r2SCAN+rVV10 predicts that wurtzite Al0.75Sc0.25N with Si on 2.08% of the cation sites and C on 2.08% of the anion sites (stress-free, one quasi-random Al35Sc12SiCN47 cell) (remark: this method missed its lab check) has an electromechanical coupling kt² of 16.8 %. r2SCAN+rVV10 gives the ligand transfer F* + Si(CH3)4 → CH3* + SiF(CH3)3, which hands CH3 to a top Hf atom (originally bonded to 5 F and 1 O) on a-HfO<sub>2</sub> with 6.7 F/nm² (1.19 nm² cell) (remark: this method missed its lab check on barriers; one patch of a glass that a learned potential made; the surface is metastable, as it has a lower form) an activation barrier (from the adsorbed state) of 1.95 eV, a transition-state energy (relative to the separated reactants) of 1.28 eV, a reverse barrier (from the adsorbed products) of 1.07 eV and an overall barrier (largest rise from any state to a later one, desorption included) of 1.95 eV. HISS predicts that osmium at the gallium position in ZnGaInO<sub>4</sub> (P2/m) (with its cations ordered, net spin 2 μB at charge +1 and 3 μB at charge 0) (remark: a lower electronic state was found; such values missed their lab check) has a vertical photoionization energy (electron release from charge 0) of 2.23 eV and a vertical emission energy if radiative (hole capture at charge 0) of 1.82 eV. DFT-r2SCAN gives a free-standing 1.88 nm thick (10-10) film of Ru (P63/mmc) (16 atomic layers, both faces Ru-terminated and cut 0.78 Å above the next layer, 300 K, current along [0001]) (remark: not checked against measurements; magnetic here, unlike the bulk, perhaps spuriously; functionals differ widely on its moments) a ballistic conductance per width (Fermi level shifted by -0.2 eV) of 29.8 G₀/nm, a ballistic conductance per width (Fermi level shifted by -0.1 eV) of 28.1 G₀/nm, a ballistic conductance per width (Fermi level shifted by +0.1 eV) of 26.0 G₀/nm and a ballistic conductance per width (Fermi level shifted by +0.2 eV) of 26.9 G₀/nm. r2SCAN+rVV10 predicts that the etch step (*Si)2(*SiH)SiF + HF(g) + H2O(g) → (*Si)2SiF2 + *SiH2 + H2O(g) (HF breaking the Si-Si dimer bond, with H2O as the proton's relay; doped with P; P in place of a subsurface Si, two bonds from the site) on Si(100)-(2×1), with one H on each dimer atom (1.18 nm² cell) (remark: not checked against measurements; a state is metallic, and so sensitive to the k-mesh; for very heavy doping, and the dopant's effect is uncertain by about 0.1 eV) has a reaction energy (from the separated reactants to the separated products) of -1.42 eV, a reaction energy (from the separated reactants to the adsorbed products, before desorption) of -1.63 eV and a desorption energy of the gaseous product of 0.21 eV. rev-vdW-DF2//r2SCAN+rVV10 gives the etch step (*Ge)2(*GeH)GeF + HCl(g) → (*Ge)(*GeH)GeClF + *GeH (HCl breaking the Ge-Ge back bond) on (100) germanium with a 2×1 dimer reconstruction and every dimer atom singly H-terminated (1.28 nm² cell) (remark: r2SCAN+rVV10 missed its lab check on barriers) an activation barrier (from the adsorbed state) of 1.42 eV, a transition-state energy (relative to the separated reactants) of 1.03 eV, a reverse barrier of 1.13 eV and an overall barrier (largest rise from any state to a later one) of 1.42 eV. transition-state theory on optB88-vdW//r2SCAN+rVV10 (no better than guessing on published processes) gives the initial uptake of tricarbonyl(trimethylenemethane)ruthenium after the inhibitor acetylacetone (enol) (100 Pa; a full layer wherever it stays) on Co(0001) (clean) vs. a-SiO<sub>2</sub> (4.1 OH nm⁻²) (precursor at 10 Pa) (remark: r2SCAN+rVV10 missed its lab check on sticking probabilities; first steps on ideal surfaces, not a film's selectivity; one patch of a glass that a learned potential made; the limits are for a further step that takes 1 s or no time; the reference surface relaxed to a lower form; the slab has a lower form; this approach missed its lab check on selectivity; uptake on Co(0001) is rough) a lower limit of log10 of the uptake rate on Co(0001) over that on SiO2 (150 °C) of -11.3, a lower limit of log10 of the uptake rate on Co(0001) over that on SiO2 (250 °C) of -11.9, a lower limit of log10 of the uptake rate on Co(0001) over that on SiO2 (350 °C) of -10.4, a upper limit of log10 of the uptake rate on Co(0001) over that on SiO2 (150 °C) of -10.2, a upper limit of log10 of the uptake rate on Co(0001) over that on SiO2 (250 °C) of -6.1 and a upper limit of log10 of the uptake rate on Co(0001) over that on SiO2 (350 °C) of -3.0. LAK with a full core hole on r2SCAN geometries gives an O atom (neighbours In at 2.05 Å (which has 6 O), In at 2.10 Å (5 O), In at 2.19 Å (6 O), In at 2.28 Å (5 O)) in amorphous In-Ga-Zn oxide (In:Ga:Zn = 1:2:1) (defect-free, quenched sample 3, 1 eV broadening, energy scale calibrated to ZnO's measured peak) (remark: such values missed their lab check; a learned potential made the glass) an onset of the O K-edge absorption (where the cross-section reaches 0.25 Mb) of 531.84 eV, a centroid of the O K-edge absorption (over 528 to 548 eV) of 538.38 eV, a peak energy of the O K-edge absorption (1st of 3 peaks) of 533.5 eV, a peak energy of the O K-edge absorption (2nd of 3 peaks) of 537.4 eV and a peak energy of the O K-edge absorption (3rd of 3 peaks) of 540.8 eV. rev-vdW-DF2 predicts that breakdown of Si(CH<sub>3</sub>)<sub>2</sub>(CHCH<sub>2</sub>) already adsorbed on copper (111) into Si(CH<sub>3</sub>)<sub>2</sub>* and CH<sub>2</sub>CH* (remark: this method missed its lab check) has an activation barrier from the adsorbed reactant of 0.93 eV. transition-state theory on ωB97M-V//r2SCAN+rVV10 predicts that the reaction O-HfCl3* + H2O → O-HfCl2(OH)* + HCl (co-reactant's ligand exchange; following O-H* + HfCl4 → O-HfCl3* + HCl; the grafted Hf is bonded to one O and two OH of the surface) on hydroxylated α-Al<sub>2</sub>O<sub>3</sub>(0001) with 15.3 bridging OH/nm² (1.37 nm² cell) (remark: r2SCAN+rVV10 missed its lab check on barriers; the products lie above the transition state) has a log10 of the rate constant of crossing the barrier in s⁻¹ (from the adsorbed state, 300 °C) of 8.2 and a log10 of the rate constant of crossing the barrier in s⁻¹ (from the adsorbed state, 400 °C) of 9.0. DFT-r2SCAN predicts that S substituting for Al at the RuAl(110)/Ta-terminated WC-type TaN(0001) coincidence interface (one solute atom per 1.51 nm², matched at 6:10 surface cells, rotated by 24.7°, TaN strained by 1.6% and -0.5%) (remark: this method missed its lab check; an idealized interface, with no sites tried inside the TaN; the host has moments that may be an artifact; may not be fully relaxed; the conductor would break within itself first) has a Rice-Wang change in the work of separation per solute atom (negative if embrittling) (solute on the TaN fracture surface) of -1.04 eV and a change in the work of separation per area (solute on the TaN fracture surface) of -0.11 J/m². DD-PBE0 + transition-state theory with r2SCAN prefactors gives H_i in a-In-Ga-O (In:Ga = 2:1) (180-atom sample no. 8) (remark: a learned potential made the glass; the activation energy is too high, to judge by measurements) a log10 of the defect's diffusivity in cm²/s (charge +1, at 100 °C) of -19.6, a log10 of the defect's diffusivity in cm²/s (charge +1, at 200 °C) of -15.7, a log10 of the defect's diffusivity in cm²/s (charge +1, at 300 °C) of -13.2 and a log10 of the defect's diffusivity in cm²/s (charge +1, at 400 °C) of -11.4. DFT-HSE06 gives Mn on Ga's site in wurtzite GaN (P63mc) (charge +2, spin 1, about C3v symmetry) a net spin on all the Ga atoms of 0.10 electrons, a net spin on all the Mn atoms of 2.26 electrons and a net spin on all the N atoms of -0.36 electrons. DFT-PBEsol gives the step running along the [1-10] direction on the (110) facet of AlRu (Pm-3m) (unreconstructed, one layer high) (remark: not checked against measurements; not converged with the slab's thickness or the k-mesh; not resolved from the numerical error) a step-step repulsion coefficient A (in an energy per length of A/w² for terraces of width w) of 328 meV Å. DFT-HSE06 gives interstitial H in amorphous In2O3 (remark: a learned potential made the glass; not checked against measurements; the RPA puts such levels lower in energy; some of its traps are shallow in r2SCAN, and may ionise in a larger cell) a standard deviation over samples of the transition level (+1/-1, between each charge's most stable site) of 0.17 eV. LAK on r2SCAN geometries predicts that an In atom (bonded to 5 O; 3.99 Å from the defect) at an O vacancy holding two H (charge 0; as two H on metals; the missing O was bonded to 2 In, 1 Ga and 1 Zn; nearest metals Ga at 2.2 Å, Zn at 2.2 Å, In at 2.2 Å, In at 2.3 Å and In at 3.6 Å) in amorphous indium gallium zinc oxide with an atomic ratio of In:Ga:Zn = 10:1:1 (remark: such values missed their lab check, which had only other elements; a learned potential made the glass) has a quadrupole coupling C_Q of ¹¹⁵In of -331 MHz. transition-state theory on RPBE//r2SCAN+rVV10 predicts that the etch step Cl2(g) → Cl (on a further Ge) + Cl (on a further Si), with the surface's Si-Ge parted (the first reaction of Cl2 near the Si-Ge dimer bond of (*Ge)2(*GeH)SiH) on Si<sub>0.5</sub>Ge<sub>0.5</sub>(100)-(2×1) surface, each dimer atom capped by one H (at a site where one Ge atom starts bonded to H at 1.54, Si at 2.40, Si at 2.41, Si at 2.44 Å, 1.22 nm² cell) (remark: r2SCAN+rVV10 missed its lab check on barriers; another bond may react more easily; one random arrangement of the alloy) has a log10 of the rate of crossing the barrier in s⁻¹ (from the gas at 1 Torr, per free site, 25 °C) of -5.7, a log10 of the rate of crossing the barrier in s⁻¹ (from the gas at 1 Torr, per free site, 250 °C) of -2.2 and a log10 of the rate of crossing the barrier in s⁻¹ (from the gas at 1 Torr, per free site, 600 °C) of -0.2. DFT-r2SCAN predicts that Co_Zn at the (111) CTB in ZnSe (F-43m) (a rotation twin, charge 0) (remark: not checked against measurements) has a segregation energy (on the site nearest the fault plane, negative if bound) of 0.016 eV, a segregation energy (on the lowest site near the fault, negative if bound) of 0.000 eV and a change in the fault energy per 1% of sites (estimated for a dilute random solution) of 0.2 mJ/m². DFT-PBEsol gives the Σ3 (112)[1-10] symmetric tilt grain boundary in bcc Mo (remark: not checked against measurements) a work of separation of 5.94 J/m². RPBE gives Rh (Fm-3m) (in shear on (111) along [-1-12], other stresses relaxed) (remark: the same calculation in r2SCAN missed its lab check) an ideal shear strength (first peak of the true stress) of 18.3 GPa. r2SCAN+rVV10 gives O<sub>3</sub>/anatase-TiO<sub>2</sub>(101), clean surface (coverage 0.86 per nm², intact) a shortest bond from adsorbate O to surface Ti of 2.33 Å and a largest change in O-O bond length on adsorption of 0.036 Å. LAK on r2SCAN geometries gives an O atom (bonded to 2 In and 1 Zn; 4.00 Å from the defect) at interstitial H (charge -1; as a hydroxyl; nearest metals In at 2.3 Å, Zn at 2.5 Å, In at 2.6 Å, Zn at 2.8 Å and In at 2.9 Å) in amorphous indium gallium zinc oxide with an atomic ratio of In:Ga:Zn = 4:2:3 (remark: such values missed their lab check; a learned potential made the glass; metals trap two of the electrons, and in HSE06 such forms are almost never as stable as charge +1; includes a lasting rearrangement of the glass) a quadrupole coupling C_Q of ¹⁷O of -2.32 MHz. DFT-r2SCAN gives N_O in amorphous Ga-Zn oxide (Ga:Zn = 1:2) (at an O site originally bonded to Zn at 1.90 Å, Zn at 1.92 Å, Zn at 1.95 Å, Zn at 2.04 Å) (remark: a learned potential made the glass; not checked against measurements, and a related check on crystals missed; one site in one model) a reaction energy of filling the O vacancy (negative if favourable) (from ½N2, charge 0 when empty and -1 when filled, Fermi level at the conduction band minimum) of 0.55 eV and a reaction energy of filling the O vacancy (negative if favourable) (from ½N2, charge +2 when empty and -1 when filled, Fermi level at the conduction band minimum) of 0.32 eV. rev-vdW-DF2 gives cyclo[CH(O)CH<sub>2</sub>CH<sub>2</sub>CHCHCH<sub>2</sub>CH<sub>2</sub>CH](ads) + O(ads) → cyclo[CCH<sub>2</sub>CH<sub>2</sub>CHCH(O)CH<sub>2</sub>CH<sub>2</sub>CH](ads) + OH(ads) on Ir(211) (remark: this method missed its lab check; a lower path, on which other bonds change too, may exist) an activation barrier from the separately adsorbed reactants of 1.79 eV. scalar-relativistic CCSD(T) gives a free pair of neutral argon and tantalum atoms (lowest electronic state found, relative to the separate atoms) (remark: not checked against measurements; lacks spin-orbit coupling, which matters here) an interaction energy (2.8 Å apart) of 0.238 eV, an interaction energy (3 Å apart) of 0.144 eV, an interaction energy (3.25 Å apart) of 0.068 eV and an interaction energy (3.5 Å apart) of 0.022 eV. ωB97M(2)//PBE0-D3(BJ) gives the gas-phase reaction Zr(NMe2)3(NEtMe) → ZrH(NMe2)3 + MeN=CHMe (remark: not checked against measurements) a reaction enthalpy at 298 K of 172.8 kJ/mol. r2SCAN+rVV10 predicts that one CH4 molecule in glassy SiO<sub>2</sub> of low density (at one cell's bottleneck, in a ring of 9 Si and 9 O atoms, centred 2.62 Å from the nearest atom of the undisturbed glass, closest contact H to O 2.24 Å) (remark: not checked against measurements; the glass is a bond-switching model) has a barrier to permeation (highest point of the easiest path through the glass, relative to the free gas) of 0.03 eV, a barrier to diffusion (highest point of the easiest path through the glass, relative to the lowest site) of 0.31 eV and a zero-point correction to the barrier to permeation of 0.07 eV. DFT-PBEsol gives an interstitial chlorine atom in YAl<sub>3</sub> (P6<sub>3</sub>/mmc) (remark: not checked against measurements) a formation energy relative to that of Cl's most stable site (extreme Al-rich limit, where a native defect costs no energy) of 0.64 eV, a formation energy relative to that of Cl's most stable site (extreme Y-rich limit, where a native defect costs no energy) of 1.53 eV and a formation energy relative to that of Cl's most stable site (chemical potentials midway between their two extremes) of 1.02 eV. ωB97M-V//ωB97X-D3(BJ) predicts that the gas-phase dissociation GaMe(NH2)⁻ → GaMe + NH2⁻ (remark: not checked against measurements) has a dissociation energy at 0 K of 2.56 eV. DFT-r2SCAN gives the C54 TiSi2(001) / 7.7 N atoms per nm² / bcc Mo(110) junction (listed from the bottom up, matched at 4:11 surface cells, strained by up to 2%, each crystal's close-packed rows turned from the last one's by 13°, with a the shortest axis and c the longest) (remark: an idealized interface; a lower structure may exist) a net Bader charge per area of the N of -11.4 e/nm². HSE06 on r2SCAN geometries predicts that hexagonal SiC (4H, P6₃mc) containing 7.6×10²⁰ P atoms/cm³ in place of 1.56% of the Si atoms (periodic array of neutral dopants, site beside 4 C (quasi-cubic), at the undoped r2SCAN lattice, site symmetry 3m, no spin-orbit coupling) (remark: this method missed its lab check; another form is close in energy, and other methods may prefer it) has a calculated change in the band gap on doping (between the host-like band edges) of -0.034 eV. DFT-PBEsol gives the Pd adatom on Pd/Si-terminated Fe2P-type Pd2Si(10-10) (ideal cut, lowest-energy termination) (remark: the same calculation in r2SCAN missed its lab check on pure metals' adatoms; a lower path may exist; the crystal distorts easily, so it may depend on the cell) a migration barrier (across [001]) of 1.81 eV and an activation energy of diffusion, formation plus migration (across [001], stoichiometric crystal at 300 °C) of 2.11 eV.